Simulation summary

Q: What does HSE06 on r²SCAN geometries give for an O atom (bonded to 2 In and 2 Zn at 1.86 to 2.35 Å) in amorphous In-Ga-Zn oxide (In:Ga:Zn = 3:1:2) (defect-free, quenched sample 3) (remark: such values missed their lab check; a learned potential made the glass)?
A: The quadrupole coupling C_Q of ¹⁷O is -3.24 MHz.